First-principles data

| Formula | Symmetry | Case | measured | Method | Remark | Computed energy gap [eV] |
|---|---|---|---|---|---|---|
| ordered MgSe0.5Te0.5 | R-3m | biaxially strained by -2.4% in the (0001) plane, cell otherwise fixed | - | hybrid DFT (HSE06) | - | 1.02 |
| LuNbAl4 | F-43m | - | - | hybrid DFT (HSE06) | - | 0.00 |
| Al2S3 | C2/m | - | Al2S3 (wurtzite): band gap = 4.1 eV (298 K) | r2SCAN50 | - | 5.86 |
| CoSF | P3m1 | on the lattice of IrSF | - | hybrid DFT (HSE06) | - | 2.31 |
| Ba4GeS5 | I4 | pressure: 2 GPa | - | HSE12 | - | 3.10 |
| NaPS | P2_1/m | - | - | WC | - | 0.16 |
| ordered BeCdS0.5Te1.5 | Pmm2 | constrained to the Be2Hg2STe3 lattice | - | MS-PBEl | - | 1.39 |
| CsKOsO4 | I-4 | - | - | r2SCAN+D3(BJ)-ATM | - | 1.65 |
| ordered ReS1.5Te0.5 | Pm | - | - | HISS+SOC | - | 0.00 |
| Ti2RuZn | P4/mmm | uniaxially strained by +2% along [001] | - | hybrid DFT (HSE06) | - | 0.00 |
| LaPdIn2Si | Imm2 | - | - | HISS | - | 0.00 |
| La2YMg | Pmmm | - | - | r2SCAN+SOC | - | 0.00 |
| ordered Al0.5Ga1.5Se3 | P1 | constrained to the AlGa3S6 lattice | - | B3LYP | - | 2.37 |
| Zr2Nb2Cu | I4/mmm | - | - | TASK | - | 0.00 |
| ordered Al0.25In0.75N | P-43m | - | - | hybrid DFT (HSE06) | - | 1.53 |
| Al2Se2Te | I4_1md | uniaxially strained by -1.5% along [100] | - | hybrid DFT (HSE06) | - | 3.30 |
| ZrTiN2O | C2/m | - | - | HISS+SOC | - | 2.04 |
| La2Y2O4TeSe | Amm2 | - | - | LC-ωPBE | - | 7.35 |
| CdAlSbSe | R3m | biaxially strained by -3% in the (0001) plane, cell otherwise fixed | - | hybrid DFT (HSE06) | - | 1.28 |
| NbPt3 | Pm-3m | biaxial ε_∥ = -0.5%, (001) plane | - | hybrid DFT (HSE06) | - | 0.00 |
| CaSiF6 | Fm-3m | constrained to the CaTiF6 lattice | - | hybrid DFT (HSE06) | - | 8.97 |
| Li2BaP2 | I4/mmm | - | - | WC | doubtful: the gap is so narrow that the bands may be crossed or inverted | 0.06 |
| SrPb2Te3 | P-3m1 | - | - | hybrid DFT (HSE06) | - | 1.71 |
| YAgAl | P-62m | - | - | hybrid DFT (HSE06) | - | 0.00 |
| AlB2N3 | Cmc21 | +3% biaxial strain in the (001) plane | - | B3LYP | - | 6.09 |
| ScAlO3 | R32 | - | - | mBJ | - | 5.73 |
| ordered In0.2Ga0.4Al0.4As | I-4m2 | uniaxial ε_[110] = +3%, ε_⊥ = 0 | - | DFT-PBEsol | - | 0.37 |
| BaCuGe | P-6m2 | - | - | WC | - | 0.00 |
| cubic BAs | - | uniaxially strained by -1% along [001] | unstrained BAs (zincblende, F-43m): band gap = 1.82 eV | DFT-PBEsol | - | 0.89 |
| ZrTi2Mo | P4/mmm | - | - | DFT (LDA) | - | 0.00 |
| PbHg4Se5 | Imm2 | - | - | GW (G₀W₀@r2SCAN) | - | 1.04 |
| C2HgN2Se2 | P2_1/c | - | - | GLLB-SC | - | 3.69 |